Calculated properties

NbNi8 [I4/mmm], (100) surface, 7.5 Å film by HSE06 (remark: doubtful: it includes the strain energy of another functional's geometry) => surface energy 1.6 J/m2
rhombohedral CsPtF$_{6}$(11$\bar{2}$0) surface [R$\bar{3}$m], 8.0 Å thin film by HSEsol+SOC => calculated band gap 0.0 eV
tetragonal TaCoNi$_{2}$(100) surface [I$\bar{4}$m2], 7.2 Å thin film by EAM (force field) => surface energy 2.1 J/m2
tetragonal Sc$_{2}$MoGa$_{5}$(100) surface [I4mm], 9.2 Å thin film by r2SCAN => density of states within about 0.2 eV of the Fermi level 0.554 states/eV per atom
PtPd2Al [Fmmm], Sn substituting for Al, 1 in 8 by PBEsol => substitution energy 0.9 eV
monoclinic K$_{4}$SnPbSe$_{2}$Te$_{2}$ [Pm] by WC (remark: doubtful: it includes the strain energy of another functional's geometry) => energy of mixing from K2PbSeTe and K2SnSeTe in the P21/m structure 0.245 meV/atom
trigonal TiTa$_{6}$Nb$_{2}$(11$\bar{2}$0) surface [P$\bar{3}$m1], 4.6 Å thin film by r2SCAN => work function 4.6 eV
Sr2Au2Sn [C2/m] by r2SCAN => calculated band gap 0.0 eV
TaZrS4 [P2/m], neutral Ta interstitial, 24-atom cell by r2SCAN+D3(BJ) => largest shift of a host atom 0.132 Å
Zr$_{3}$Ir$_{2}$PdAl$_{3}$, slab cut parallel to the (10$\bar{1}$0) plane, ~12 Å thick, indexed on the ordered crystal's axes, outermost Zr replaced by Ti by PBEsol => density of states within about 0.2 eV of the Fermi level 0.672 states/eV per atom
MgScCuZn [F-43m] by HSE06 => calculated band gap 0.0 eV
trigonal FrRb$_{2}$Br$_{3}$ [P$\bar{3}$m1] by HSE06 => calculated smallest direct gap 5.166 eV
ferroelectric lithium tantalate [R3c], substitutional Rh on the Li site, substitution level 1/8 by PBEsol => calculated widest gap near the Fermi level 1.002 eV, calculated gap between filled and empty levels 1.002 eV; vs expt.: undoped LiTaO3 (R3c): band gap 4.7 eV
orthorhombic Sr$_{5}$Ca [Pmmn], substitutional Zr on the Ca site, substitution level 1/4 by r2SCAN0 (remark: doubtful) => calculated widest gap near the Fermi level 0.617 eV, calculated gap between filled and empty levels 0.617 eV, net spin moment of the cell 4 μB
monoclinic Cd$_{5}$ZnO$_{6}$(010) surface [C2/m], 9.8 Å thin film by r2SCAN+D3(BJ)-ATM => work function 4.8 eV
trigonal Cd$_{3}$SSe$_{2}$ [P3m1], neutral Cd-site vacancy (site 6 of 6), supercell size: 36 atoms by PBEsol => calculated widest gap near the Fermi level 0.470 eV, calculated gap between filled and empty levels 0.000 eV
monoclinic Cs$_{2}$KAu$_{3}$C$_{6}$ [C2/m] by PBEsol+D3 (remark: doubtful: it includes the strain energy of another functional's geometry) => formation energy 0.4 eV/atom
BaGa$_{5}$, slab cut parallel to the (10$\bar{1}$0) plane, ~8 Å thick by LDA (remark: doubtful) => density of states within about 0.2 eV of the Fermi level 0.295 states/eV per atom
orthorhombic CsRbIrClBr$_{5}$ [Imm2] by r2SCAN => net magnetic moment 0.1 μB/atom
cubic Cu$_{4}$ZnSn [F$\bar{4}$3m], substitutional Cd on the Sn site, substitution level 1/4 by LDA (remark: doubtful: it includes the strain energy of another functional's geometry) => substitution energy 0.4 eV
rhombohedral SrMg$_{4}$AgZn$_{2}$ [R$\bar{3}$m], substitutional Au on the Ag site, substitution level 1/4 by LDA (remark: doubtful: it includes the strain energy of another functional's geometry) => substitution energy -0.9 eV
hexagonal rubidium nickel tribromide(10$\bar{1}$0) surface [P6$_{3}$/mmc], 18.8 Å thin film by r2SCAN+rVV10 (remark: not the ground state) => ionization energy 5.4 eV
cubic ScTiCo$_{2}$(110) surface [Fm$\bar{3}$m], 6.4 Å thin film by LDA => net magnetic moment 0.0 μB/atom
CsMnBr3 [P63/mmc], (10-10) surface, 13.1 Å film by r2SCAN+rVV10 (remark: not the ground state) => calculated band gap 2.5 eV